Simulation summary

Q: What does hybrid DFT (HSE06) give for tetragonal AlAu2Mg in P4/mmm, No. 123 (remark: doubtful: it includes the strain energy of another functional's geometry)?
A: The formation energy is -0.48 eV/atom.

Q: What does r²SCAN+SOC give for tetragonal Cu2Rh4Sc2B in I4/mmm, No. 139?
A: The formation energy is -0.74 eV/atom.

Task: estimate the DFT-PBEsol result for L10 PtV.
Answer: formation energy -0.58 eV/atom

Task: estimate the RPA@r²SCAN result for cubic Rh3Ti in Pm-3m, No. 221.
Answer: formation energy -0.62 eV/atom

Task: estimate the DFT (r2SCAN) result for tetragonal CdBa4 in I4/m, No. 87.
Answer: formation energy -0.15 eV/atom

Q: What does DFT-PBEsol give for orthorhombic GaW6Ti in Amm2, No. 38?
A: The formation energy is 0.02 eV/atom.

Task: estimate the r²SCAN+rVV10 result for orthorhombic TiW3Se4Te4 in Pmm2, No. 25.
Answer: formation energy -0.46 eV/atom

Q: What does r²SCAN+D3(BJ)-ATM give for Sr2Ag2Se3 in C2/m (remark: doubtful: it includes the strain energy of another functional's geometry)?
A: The formation energy is -1.38 eV/atom.

Task: estimate the LAK result for trigonal CdBaO2 in P3121, No. 152 (remark: doubtful: it includes the strain energy of another functional's geometry).
Answer: formation energy -2.08 eV/atom

Task: estimate the DFT-PBEsol result for tetragonal In2AuPt5 in I4/mmm, No. 139.
Answer: formation energy -0.35 eV/atom

Q: What does SevenNet-l3i5 (machine-learned potential) give for tetragonal AgPtCd2 in P4/mmm, No. 123?
A: The formation energy is -0.22 eV/atom.

Task: estimate the PET-OMAD-S (machine-learned potential) result for trigonal CuAuLa2Ge2 in P3m1, No. 156.
Answer: formation energy -0.80 eV/atom